Calculated properties

compound  symmetry  functional  remark  result
cubic ordered InSb0.25As0.75  Pm-3m, #221  HSE06 hybrid DFT  doubtful: the k-mesh, or the interpolation on it, may be too coarse  density of states within about 0.2 eV of the Fermi energy 0.362 states/eV per atom
Ti3WNi2  P4/mmm  vdW-DF-cx  -  density of states within about 0.2 eV of the Fermi energy 1.176 states/eV per atom
tetragonal Ti2Rh  I4/mmm, #139  HSE06 hybrid DFT  -  density of states within about 0.2 eV of the Fermi energy 0.321 states/eV per atom; Fermi-surface average of vF 5.460 10⁵ m/s
trigonal ordered Zr0.5Ti1.5OS  P3m1, #156  r2SCAN-L  -  density of states within about 0.2 eV of the Fermi energy 0.690 states/eV per atom